Q: What does DFT (PBE) give for cubic MgPb2TeO6 (under biaxial strain of -0.5% in the (001) plane)?
A: The lowest optical phonon at the zone centre (negative if imaginary) is -116.5 cm⁻¹.

Task: estimate the MACE-MPA-0 (machine-learned potential) result for monoclinic Zr3Nb2O10 [C2/m].
Answer: lowest optical phonon at the zone centre (negative if imaginary) 67.53 cm⁻¹

Task: estimate the DFT-LDA result for orthorhombic ordered Nb0.5Ta0.5Si [Pmmm].
Answer: lowest optical phonon at the zone centre (negative if imaginary) -88.70 cm⁻¹

Q: What does DFT (PBEsol) give for tetragonal ordered AlSb0.5As0.5 [P-4m2]?
A: The lowest optical phonon at the zone centre (negative if imaginary) is 73.59 cm⁻¹.

Q: What does DFT (PBEsol) give for an isolated sheet of BiSbTe3 (in-plane ε_xx = ε_yy = +3.2%)?
A: The lowest optical phonon at the zone centre (negative if imaginary) is 42.05 cm⁻¹.

Task: estimate the DFT (r2SCAN) result for an isolated sheet of CoCl2.
Answer: lowest optical phonon at the zone centre (negative if imaginary) 158.8 cm⁻¹

Task: estimate the RPBE result for tetragonal IrAl2 [P4/mmm].
Answer: lowest optical phonon at the zone centre (negative if imaginary) 179.7 cm⁻¹

Q: What does PBEsol+D3(BJ) give for orthorhombic InAlPSb [Pmm2]?
A: The lowest optical phonon at the zone centre (negative if imaginary) is 58.93 cm⁻¹.

Q: What does DFT-LDA give for trigonal GaInAsSb [P3m1]?
A: The lowest optical phonon at the zone centre (negative if imaginary) is 38.66 cm⁻¹.

Q: What does SevenNet-l3i5 (machine-learned potential) give for trigonal TaMoN [P3m1]?
A: The lowest optical phonon at the zone centre (negative if imaginary) is 97.61 cm⁻¹.

Q: What does DFT (PBEsol) give for MoSi2-type Hf2Cu (fixed Hf2Pd cell)?
A: The lowest optical phonon at the zone centre (negative if imaginary) is 111.5 cm⁻¹.

Q: What does DFT (PBEsol) give for orthorhombic Hg2MgSTe2 [Imm2] (uniaxially strained by +2% along [100], zero transverse strain)?
A: The lowest optical phonon at the zone centre (negative if imaginary) is 17.25 cm⁻¹.